When TaNbMo2Co8 in P3m1 is calculated with PBEsol, the ΔEf is -0.13 eV atom⁻¹. When Cd3S2Te in No. 156 (-3% equibiaxial strain in (0001), other strain components zero) is calculated with CHGNet 0.3.0 (machine-learned potential) (remark: without LO-TO splitting), the highest-frequency Γ mode without LO–TO splitting is 263 cm-1.